DFT results

According to RPBE on rescaled rev-vdW-DF2 geometries, O diffusion into the Rh(111) surface (the most weakly bound atom of an adsorbed layer of 14.2 O atoms/nm² (8 per cell), with the others left on the surface, from its most stable site up to 2.15 Å deep to that 2.15 to 4.3 Å deep) (remark: not checked against measurements) has an overall electronic energy barrier (w/o ZPVE) of 1.50 eV. According to GGA-PBEsol, the band of the antisymmetric C-H stretch of CH3 bonded to three Mo (the higher in wavenumber of 2 such; one mode per cell) at the reacting site before the step Me* + H* → CH4 (earlier: CH4 dissociates at a bond to H) on pristine Mo(110) (1.1 nm² cell) has an average bond length for the stretching mode of 1.128 angstrom. According to LAK on r²SCAN geometries, an O atom (bonded to 3 In; 2.86 Å from the defect) at an O vacancy (charge +2; the missing O was bonded to 2 In and 1 Ga; nearest metals Ga at 2.0 Å, In at 2.2 Å, In at 2.6 Å, In at 3.0 Å and Ga at 3.4 Å) in amorphous In-Ga oxide (In:Ga = 2:1) (remark: such values missed their lab check; a learned potential made the glass) has a NQCC C_Q for ¹⁷O of 3.51 MHz. At the HSE level, a N-on-B antisite defect in c-boron nitride (charge -1, spin 1/2, about Cs symmetry, nucleus: B with 4 N at 1.51 to 1.59 Å, 1.51 Å from the atom with the most spin) (remark: in a test radical the isotropic part was over 25% off the all-electron value) shows a smallest-magnitude principal value of the ¹¹B hyperfine tensor of -1.29 MHz, a principal ¹¹B hyperfine coupling constant with the second-largest absolute value of -7.11 MHz, a largest-magnitude principal value of the ¹¹B hyperfine tensor of -8.83 MHz and a part of the ¹¹B hyperfine constant a_iso due to core-electron spin polarization of 1.07 MHz. According to r²SCAN+rVV10, a surface Hf atom (bonded to 4 O and 2 F, and to O of the adsorbate; 1.0 Å below the adsorbate-free surface's top heavy atom) beside intact adsorbed EtOH on fluorinated monoclinic HfO2(001), with 7.6 bridging F per nm² (coverage 0.95 per nm²) (remark: one of several forms of this termination; the surface is metastable, as it has a lower form) has a min. Hf-O bond distance of 1.94 angstrom, a longest Hf-O bond distance of 2.26 angstrom, a min. Hf-F bond distance of 2.10 angstrom, a longest Hf-F bond distance of 2.17 angstrom and an interatomic distance of the Hf-O bond (substrate to adsorbate) of 2.23 angstrom. At the r²SCAN+rVV10 level, an O vacancy near the interface of amorphous SiO2 on monolayer MoS2 (5.1 Å into the amorphous SiO2 from interface 1, at a site bonded to 2 Si) (remark: one site in one model; not converged with the cell's size; the same calculation in HSE06 missed its lab check) shows a U_eff (q = +1) of -1.18 eV. According to harmonic transition-state theory on optB88-vdW//rev-vdW-DF2, the reaction SiH3CH3* → CH3* + SiH3* on Co/Si-terminated CoSi(100) precovered with 3.2 Me-amd per nm² (1.56 nm² cell, Me-amd: N,N'-dimethylacetamidinate) (remark: the same calculation in rev-vdW-DF2 missed its lab check on clean surfaces' barriers; the layer has a lower arrangement that the search missed) has a log10 of the reverse rate coefficient in s⁻¹ per surface site at 300 °C, for unit coverages of the reacting species of 0.3 and a decadic logarithm of the reactive sticking coefficient at 300 °C in the absence of blocking by the layer of -12.0. According to r²SCAN ΔSCF on r²SCAN+rVV10 geometries, a Hf atom (in C4H13HfO4; bonded to 4 O, and to 2 O of the surface) of reacted Hf(OMe)4 (turned into C4H13HfO4 (with H from the slab, on O)) on amorphous SiO2 surface with OSiMe3 and OH densities of 2.1 and 2.1 nm⁻², respectively (coverage 0.69 per nm²) (remark: its lab check passed, but had no case like this; one small patch, and a learned potential made the glass; the surface is metastable, as it has a lower form; its calibration, in a metal, may not carry over; other products may be lower; less sure for a transition metal in a compound) has a Hf 4f7/2 binding energy (referenced to the vacuum level of the adsorbate-free surface, calibrated to one measured line) of 20.79 eV.